- TaNb6Sb (space group Amm2): DFT (r2SCAN) PDOS(E_F) of tantalum 5d orbitals per eV per atom of Ta 0.82, PDOS(E_F) of niobium 4d orbitals per eV per atom of Nb 0.65, PDOS(E_F) of antimony 5s orbitals per eV per atom of Sb 0.044, PDOS(E_F) of antimony 5p orbitals per eV per atom of Sb 0.16
- LaAg12 (space group I4/mmm, no. 139): DFT (r2SCAN) PDOS(E_F) of lanthanum 5d orbitals per eV per atom of La 1.00, PDOS(E_F) of lanthanum 4f orbitals per eV per atom of La 0.11, PDOS(E_F) of silver 4d orbitals per eV per atom of Ag 0.038
- Yb3Pd (space group Pnma, no. 62): DFT (r2SCAN) PDOS(E_F) of ytterbium 5d orbitals per eV per atom of Yb 0.40, PDOS(E_F) of ytterbium 4f orbitals per eV per atom of Yb 0.66, PDOS(E_F) of palladium 4d orbitals per eV per atom of Pd 0.098
- Sc4CoGa12 (space group Im-3m): DFT (r2SCAN) PDOS(E_F) of scandium 3d orbitals per eV per atom of Sc 0.37, PDOS(E_F) of cobalt 3d orbitals per eV per atom of Co 0.47, PDOS(E_F) of gallium 4s orbitals per eV per atom of Ga 0.042, PDOS(E_F) of gallium 4p orbitals per eV per atom of Ga 0.14
- Ba4SrMg5 (space group P4/mmm): DFT (r2SCAN) PDOS(E_F) of barium 5d orbitals per eV per atom of Ba 1.04, PDOS(E_F) of strontium 4d orbitals per eV per atom of Sr 0.96
- Mn3FeAsP3 (space group Pm): DFT (r2SCAN) PDOS(E_F) of manganese 3d orbitals per eV per atom of Mn 0.68, PDOS(E_F) of iron 3d orbitals per eV per atom of Fe 0.69, PDOS(E_F) of arsenic 4s orbitals per eV per atom of As 0.015, PDOS(E_F) of arsenic 4p orbitals per eV per atom of As 0.17, PDOS(E_F) of phosphorus 3p orbitals per eV per atom of P 0.12
- RuIrGaAl (space group Pmmm): DFT (r2SCAN) PDOS(E_F) of ruthenium 4d orbitals per eV per atom of Ru 0.59, PDOS(E_F) of iridium 5d orbitals per eV per atom of Ir 0.28, PDOS(E_F) of gallium 4s orbitals per eV per atom of Ga 0.007, PDOS(E_F) of gallium 4p orbitals per eV per atom of Ga 0.094, PDOS(E_F) of aluminum 3p orbitals per eV per atom of Al 0.11
- Ca3Ag4Sn4 (space group Immm, no. 71): DFT (r2SCAN) PDOS(E_F) of calcium 3d orbitals per eV per atom of Ca 0.23, PDOS(E_F) of silver 4d orbitals per eV per atom of Ag 0.044, PDOS(E_F) of tin 5s orbitals per eV per atom of Sn 0.025, PDOS(E_F) of tin 5p orbitals per eV per atom of Sn 0.36
- Zr2Mn3Fe (space group Ama2, no. 40): DFT (r2SCAN) PDOS(E_F) of zirconium 4d orbitals per eV per atom of Zr 0.82, PDOS(E_F) of manganese 3d orbitals per eV per atom of Mn 0.64, PDOS(E_F) of iron 3d orbitals per eV per atom of Fe 0.74
- Co2NiSb6 (space group P-31m, no. 162): DFT (r2SCAN) PDOS(E_F) of cobalt 3d orbitals per eV per atom of Co 0.65, PDOS(E_F) of nickel 3d orbitals per eV per atom of Ni 0.18, PDOS(E_F) of antimony 5s orbitals per eV per atom of Sb 0.023, PDOS(E_F) of antimony 5p orbitals per eV per atom of Sb 0.41
- β-molybdenum monoboride (space group Cmcm, no. 63): DFT (r2SCAN) PDOS(E_F) of molybdenum 4d orbitals per eV per atom of Mo 0.74, PDOS(E_F) of boron 2p orbitals per eV per atom of B 0.090
- Sc3Cu4Ge2 (space group P-62m, no. 189): DFT (r2SCAN) PDOS(E_F) of scandium 3d orbitals per eV per atom of Sc 0.72, PDOS(E_F) of copper 3d orbitals per eV per atom of Cu 0.14, PDOS(E_F) of germanium 4s orbitals per eV per atom of Ge 0.015, PDOS(E_F) of germanium 4p orbitals per eV per atom of Ge 0.26
- Y2AlSi2 (space group Immm, no. 71): DFT (r2SCAN) PDOS(E_F) of yttrium 4d orbitals per eV per atom of Y 0.73, PDOS(E_F) of aluminum 3p orbitals per eV per atom of Al 0.15, PDOS(E_F) of silicon 3p orbitals per eV per atom of Si 0.20
- Mn2CoAl3 (space group P4/mmm): DFT (r2SCAN) PDOS(E_F) of manganese 3d orbitals per eV per atom of Mn 0.54, PDOS(E_F) of cobalt 3d orbitals per eV per atom of Co 0.45, PDOS(E_F) of aluminum 3p orbitals per eV per atom of Al 0.16
- froodite (PdBi2): DFT (r2SCAN) PDOS(E_F) of palladium 4d orbitals per eV per atom of Pd 0.18, PDOS(E_F) of bismuth 6s orbitals per eV per atom of Bi 0.031, PDOS(E_F) of bismuth 6p orbitals per eV per atom of Bi 0.39
- Sc4NiRh3 (space group P4/mmm, no. 123): DFT (r2SCAN) PDOS(E_F) of scandium 3d orbitals per eV per atom of Sc 0.33, PDOS(E_F) of nickel 3d orbitals per eV per atom of Ni 0.63, PDOS(E_F) of rhodium 4d orbitals per eV per atom of Rh 0.31